DFT results

ordered Hf₀.₇₅Zr₀.₂₅Se₁.₅Te₀.₅ (Cm, monoclinic), two-dimensional crystal, 1-layer-thick film / HISS+SOC / calculated smallest direct gap 0.721 eV
β-AgAlO₂, P incorporated on the O sublattice (3-fold site), 1/16 substitution / BLYP / net spin moment of the cell 1 μB / largest spin moment on one atom 0.191 μB
Mg₂Ge (P-62m, hexagonal), (10-10)-oriented surface, slab thickness = 12.3 Å / HSE12 / work function 3.56 eV
TiSn₄S₉Se (Cm, monoclinic) / PET-OMat-S+D3(BJ) (machine-learned potential) / volume 22.2 Å³ per atom